Q: What does B2GP-PLYP-D3(BJ)//ωB97X-D3(BJ) give for the gas-phase dissociation Al(tBu) → Al + tBu (remark: not checked against measurements)?
A: The bond dissociation energy D_0 is 2.43 eV.

Q: What does optB88-vdW//rev-vdW-DF2 give for the dissociation of adsorbed SiBr$_{3}$CH$_{3}$ into adsorbed SiBr$_{3}$ and CH$_{3}$ on the Si-terminated TaSi$_{2}$(10$\bar{1}$2) surface (remark: the same calculation in rev-vdW-DF2 missed its lab check; only an estimate, as no saddle converged; further bonds break past the saddle)?
A: The forward barrier E$_{a}$,fwd, referenced to the adsorbed reactant is 1.51 eV and the energy of the activated complex relative to the reactant in the gas phase is 0.87 eV.

Q: What does harmonic transition-state theory on r2SCAN+rVV10//rev-vdW-DF2 give for the reaction NO* → N* + O* on Ir(111) precovered with 9.7 O per nm² (1.03 nm² cell) (remark: the same calculation in rev-vdW-DF2 missed its lab check on clean surfaces' barriers; the layer rearranges into a higher form than its reference, and a lower one may exist; the barrier may be too high, as the path starts above the reactants' lowest state; the search may have missed a lower arrangement of the layer)?
A: The log10(k$_{f}$/s⁻¹) at 200 °C is -12.0, the log10(k$_{f}$/s⁻¹) at 300 °C is -7.8, the log10(k$_{f}$/s⁻¹) at 400 °C is -4.8 and the log10 of the backward rate constant in site⁻¹ s⁻¹ at 300 °C and unit coverages is -0.5.

Task: estimate the r²SCAN result for Si substituting for Al at the Σ5 (210)[001] symmetric tilt grain boundary in L12 Al3Sc (one solute atom per 1.12 nm²) (remark: not checked against measurements).
Answer: Rice-Wang change in cleavage work per impurity atom (negative when embrittling), impurity left in place on cleavage -0.02 eV, Δ(2γ_int), solute left at its as-cleaved site 0.00 J m⁻² and FS segregation energy of the solute from a substitutional site in bulk Al$_{3}$Sc, solute remaining at the site exposed by cleavage (negative = bound) -0.55 eV

Task: estimate the harmonic transition-state theory on optB88-vdW//rev-vdW-DF2 result for conversion of surface-bound cyclo[C(CHCH$_{2}$)CHCHCHCHCH] to cyclo[C(CHCH)CHCHCHCHCH] by O adatoms, with OH* as co-product, on Mo(111) (remark: the same calculation in rev-vdW-DF2 missed its lab check on barriers).
Answer: log10 of the forward rate constant in s⁻¹ at 200 °C, per site at unit coverages 2.7, log10 of the forward rate constant in s⁻¹ at 300 °C, per site at unit coverages 4.5, log10 of the forward rate constant in s⁻¹ at 400 °C, per site at unit coverages 5.8 and log10 of the backward rate constant in site⁻¹ s⁻¹ at 300 °C and unit coverages 10.0

Task: estimate the r2SCAN-D4/SMD//B3LYP-D4 result for the aqueous-phase oxidation of InCl$_{2}$(H$_{2}$O)-NH$_{2}$ (a model cluster for InN) with H$_{2}$O$_{2}$ at the In-N bond (3 further explicit waters, etchant at 1 mol/L, multistep oxidation) (remark: this method missed its lab check; the metal has fewer neighbors than in many solids, so may react far more easily than its film; the metal may hold too few waters; ωB97M-V's barriers on metals are below measured ones).
Answer: ΔG‡ at 25 °C (maximum rise in G from the reactants or any prior minimum) 101.0 kJ mol⁻¹ and log10 of the reaction rate per bond in 1/s from the Eyring equation at 25 °C with 1 M etchant -4.9

Q: What does rev-vdW-DF2 with HSE06 band edges give for a substitutional antimony impurity at the titanium site (SbTi) in tetragonal perovskite PbTiO$_{3}$ (with the pure elements as reservoirs) (remark: not checked against measurements)?
A: The formation energy with the Fermi level at midgap is 6.04 eV and the defect charge state q (E$_{F}$ at midgap) is 1 e.

Task: estimate the scalar-relativistic MP2 result for the bromine–barium neutral-atom pair in isolation (lowest electronic state found, classical scattering by the repulsive part of the potential, by centre-of-mass energy) (remark: not checked against measurements; less sure, as one determinant describes the pair poorly).
Answer: transport cross section at 100 eV 5.78 Å², transport cross section at 300 eV 3.48 Å², transport cross section at 1000 eV 1.85 Å² and transport cross section at 3000 eV 0.966 Å²

Q: What does ωB97M-V//ωB97X-D3(BJ) give for electron-impact cracking of MgClBr gas to MgCl⁺ + Br + 2e⁻ (remark: not checked against measurements)?
A: The thermochemical onset at 0 K is 11.73 eV.

Task: estimate the r²SCAN result for the 12 O atoms (those within 4 Å of the defect) at an O vacancy holding one H (charge +1; as H on metal; the missing O was bonded to 1 In and 4 Zn; nearest metals Zn at 1.8 Å, Zn at 2.2 Å, In at 2.2 Å, Zn at 2.6 Å and Zn at 2.7 Å) in In-Zn-O in the amorphous phase (In:Zn at. ratio 1:5) (remark: not checked against measurements; a learned potential made the glass; without the cell's charged background, about 0.2 eV higher per unit of positive charge).
Answer: initial-state ⟨E$_{B}$(defect) − E$_{B}$(no defect)⟩ for the O 1s level of the same atoms -0.12 eV

Q: What does r2SCAN+rVV10//rev-vdW-DF2 give for the dissociation AlH$_{2}$(acac)* → AlH$_{2}$* + acac* on the Al/Ir-terminated IrAl(110) surface (acac: acetylacetonate) (remark: this method puts whole depositions too far uphill; a bond is so stretched that an adsorbate may be little more than its pieces)?
A: The surface reaction energy ΔE, each adsorbate in its own cell is 1.53 eV.

Q: What does r²SCAN give for an O atom (bonded to 2 In and 1 Ga; 2.92 Å from the defect) at an O vacancy holding one H (charge -1; as H on metal; the missing O was bonded to 3 In and 1 Ga; nearest metals In at 1.7 Å, Ga at 2.2 Å, In at 2.2 Å, Ga at 2.5 Å and Ga at 3.5 Å) in In-Ga-O in the amorphous phase (In:Ga at. ratio 2:1) (remark: such values missed their lab check; a learned potential made the glass; metals trap two of the electrons, and in HSE06 such forms are almost never as stable as charge +1)?
A: The ¹⁷O C_Q is 3.51 MHz and the asymmetry parameter of the nuclear quadrupole interaction is 0.79.

Q: What does r2SCAN ΔSCF on r2SCAN+rVV10 geometries give for an N atom (in H3N2Ru; bonded to H, N and Ru; accepting an H bond from O) of the adsorbed product of the step O-Ru(C5H5)* + N2H4 → O-Ru(NHNH2)* + CpH (earlier: RuCp2 binds at O-H and loses Cp as CpH) on α-cristobalite SiO$_{2}$(101) with 4.9 Q³ silanols/nm² (coverage 0.61 per nm²) (remark: its lab check passed, but had no case like this; the product may have lower forms)?
A: The N 1s core ionization energy (relative to the vacuum level of the surface with no adsorbate, calibrated using one experimental peak) is 405.34 eV.

Q: What does HSE06 give for a hydrogen–chlorine defect pair ($\mathrm{H_{i}}$–$\mathrm{Cl_{O}}$) in cuprite Cu$_{2}$O (in its lowest form at each charge) (remark: the supercell may bias an open shell's anisotropy; it may have changed its form; not checked against measurements)?
A: The charge transition level ε(0/-1) relative to the VBM at +2% biaxial strain in the (001) plane, most favorable defect orientation is 1.807 eV.

Task: estimate the HSE06 on r2SCAN geometries result for an In atom (bonded to 4 O and 1 H; to 5 O without the defect; 1.95 Å from the defect) at an O vacancy holding two H (charge 0; as two H on metals; the missing O was bonded to 3 In; nearest metals In at 1.7 Å, In at 2.3 Å, In at 2.3 Å, In at 3.1 Å and In at 3.6 Å) in amorphous 10:1:1 indium-gallium-zinc oxide (remark: such values missed their lab check, which had only other elements; a learned potential made the glass).
Answer: quadrupole coupling constant C_Q of ¹¹⁵In 262 MHz

Q: What does r²SCAN give for an O atom (bonded to 2 Ga and 1 Zn; 3.44 Å from the defect) at interstitial H (charge +1; as a hydroxyl; nearest metals Ga at 2.3 Å, Ga at 2.5 Å, In at 3.2 Å, Ga at 3.4 Å and In at 3.5 Å) in amorphous InGaZnO4 (cooled at 270 K/ps) (remark: not checked against measurements; a learned potential made the glass; includes a lasting rearrangement of the glass; without the cell's charged background, about 0.2 eV higher per unit of positive charge; with the core hole its sign may differ)?
A: The ΔE$_{B}$(O 1s, initial state) with respect to the pristine-film O average is -0.16 eV and the initial-state contribution to the O 1s binding energy shift, referenced to the same atom with no defect present is 0.19 eV.

Q: What does RPBE on rescaled r2SCAN geometries give for interstitial carbon ($\mathrm{C_{i}}$) in cubic CoSi (P2$_{1}$3, #198) (another low site, C next to 3 Co and 3 Si, 1.77 Å from the nearest ideal Si site) (remark: not checked against measurements)?
A: The ΔE without ZPE vs. the lowest-energy r2SCAN site (C next to 2 Si and 3 Co) is 0.03 eV.

Q: What does transition-state theory on r2SCAN-D4//PBE0-D3(BJ) give for the gas-phase reaction AlEt2Cl → AlHEtCl + C2H4 (remark: not checked against measurements; the saddle lies below the separated products)?
A: The log10(k∞/s⁻¹) at 200 °C is -0.9, the log10(k∞/s⁻¹) at 300 °C is 1.5 and the log10(k∞/s⁻¹) at 400 °C is 3.3.

Task: estimate the rev-vdW-DF2 result for the reaction CH2CHC(O)CHCC* + O* → CHCHC(O)CHCC* + OH* on Rh(211).
Answer: TS C···H distance (bond cleavage) 1.49 angstrom, transition-state H–O distance for the bond being formed 1.20 angstrom, absolute value of the transition-state imaginary frequency, frozen slab 1535 cm^-1, net adsorbate charge at the transition state from Bader analysis -1.61 e and ZPE correction to the forward barrier -0.17 eV

Task: estimate the r²SCAN result for polar orthorhombic (Pca21) Hf0.5Zr0.5O2 with Ge on 6.25% of the cation sites ((111) film at +1% biaxial strain, one quasi-random Hf15Zr15Ge2O64 cell, uniform polarization reversal with the polar and spacer layers swapping roles) (remark: not checked against measurements).
Answer: total energy change on polarization reversal with the dopant configuration frozen 0.3 meV per formula unit and spontaneous polarization P$_{s}$ (half the switched charge along c) 38.2 μC/cm²

Task: estimate the r²SCAN result for interstitial copper ($\mathrm{Cu_{i}}$) in orthorhombic Si$_{2}$ON$_{2}$ (Cmc2$_{1}$, #36).
Answer: d$_{min}$(Cu–N), q = +2 2.17 angstrom and d$_{min}$(Cu–O), q = -1 2.13 angstrom

Task: estimate the GGA-PBEsol result for wurtzite AlN with Ca on 25% of the cation sites and Hf on 25% of the cation sites (stress-free, one quasi-random Al24Ca12Hf12N48 cell, uniform polarization reversal through the layered hexagonal structure) (remark: not checked against measurements).
Answer: switching barrier E$_{b}$ 70.9 meV per formula unit, total energy change on polarization reversal with the dopant configuration frozen -9.9 meV per formula unit and spontaneous polarization P$_{s}$ (half the switched charge along c) 93.2 μC/cm²

Q: What does ωB97M(2)//PBE0-D3(BJ) give for the gas-phase reaction Y(OiPr)3 → Y(OiPr)2 + OiPr (remark: not checked against measurements)?
A: The bond dissociation enthalpy, ΔH_298 is 459.2 kJ mol⁻¹.

Task: estimate the r²SCAN result for polar orthorhombic (Pca21) HfO2 with Sn on 6.25% of the cation sites ((111) film at +2% biaxial strain, one quasi-random Hf30Sn2O64 cell) (remark: not checked against measurements).
Answer: lattice parameter a 5.320 angstrom, b-axis lattice parameter 5.064 angstrom and c lattice parameter 5.091 angstrom